DFT results

According to r²SCAN, the (001) ZrNi3Zn9 surface (space group C2/m) (ISPIN = 1) has an E_vac − EF of 4.18 eV.
According to r²SCAN, the (210) RhIrSb surface (space group Pnma) has an E_vac − EF of 4.70 eV.
At the r²SCAN level, the (102) Ba5Ge3 surface (space group I4/mcm) shows an E_vac − EF of 2.36 eV.
At the r²SCAN level, the (110) TaWSi4 surface (space group P4/mmm) shows an E_vac − EF of 4.16 eV.
At the r²SCAN level, the (001) CsSc3Ru2Sn surface (space group I4/mmm) shows an E_vac − EF of 1.78 eV.
At the r2SCAN+rVV10 level, the (001) surface of NaIr3GaAl2 (space group P4/nmm) shows an E_vac − EF of 2.04 eV.
According to r²SCAN, the (210) IrSn2 surface (space group Cmce) has an E_vac − EF of 4.57 eV.
According to r²SCAN, the (11-20) surface of La2RuAl3 (space group P63/mmc) has an E_vac − EF of 3.25 eV.